Simulation summary

| compound | symmetry | case | functional | result |
|---|---|---|---|---|
| ScMoMnCo | P4mm | - | GGA-PBEsol | volume 13.8 Å³ per atom |
| CoPd3Cu2Sn6 | #164 | -3% [0001] uniaxial strain, lateral dimensions fixed | CHGNet 0.3.0 (machine-learned potential) | energy relative to the unstrained cell 6.979 meV/atom; uniaxial stress, positive in tension -3.997 GPa |
| In3Ga2Al3P8 | #8 | +1.5% (001) biaxial strain | r²SCAN | longest distance from Al to its first shell of neighbours 2.439 Å; strain normal to the (001) plane -0.854 % |
| ordered Hf0.5Ti0.5Si | #11 | +2.4% (001) biaxial strain | PET-OMat-S (machine-learned potential) | volume 16.6 Å³ per atom |